First-principles data

1. Pca2_1 HfO₂ (101) slab in vacuum (8 cation layers), polar c axis, F⁻ adsorption on the positive face and F-for-O substitution on the negative face, 2 of each per 36 Å² surface cell: LDA on r2SCAN+rVV10 geometries (remark: not checked against measurements) energy of the parent bulk crystal relative to the bulk monoclinic (P21/c) phase 48.6 meV per cation
2. a free-standing (011) film of 8 cation layers cut from polar orthorhombic (Pca21) Hf0.5Zr0.5O2, polar axis c, Hf and Zr in alternate planes, 1×2 cell, with 3 × (OH⁻ added on the positive face and H⁺ added on the negative face) per 75 Å² cell: one-shot HSE06 on r2SCAN+rVV10 orbitals and geometries (remark: not checked against measurements) energy of the parent bulk crystal relative to the bulk monoclinic (P21/c) phase 66.1 meV per cation
3. free-standing (011) slab of nonpolar orthorhombic (Pbcn) ZrO₂ with 8 cation layers, hkl in the 5.0 × 5.6 × 5.2 Å cell setting, 3 H₂O/38 Å² adsorbed on each face: r2SCAN on r2SCAN+rVV10 geometries (remark: not checked against measurements) energy of the parent bulk crystal relative to the bulk monoclinic (P21/c) phase 125.9 meV per cation